Calculated properties

compound	symmetry	theory	altermagnetic (AM) stabilisation energy ΔE = min(E_non-AM) − min(E_AM) [meV per magnetic atom]
Mn2FeSbO6	Pc	r²SCAN	-3.7
monoclinic NiGeO2	P21, #4	r2SCAN+U	-6.4
monoclinic SrLaMnSbO6	Pc, #7	r²SCAN	-0.3
monoclinic RbYMnWO6	P21, #4	r²SCAN	-6.3